{"formula": "gaseous RuH(C2H5)(PH2)Cp(CO)", "xc": "ωB97X-D3(BJ)", "dipole moment [D]": 4.25}
{"formula": "gaseous MoHCl(CO)3", "xc": "ωB97X-D3(BJ)", "dipole moment [D]": 1.35}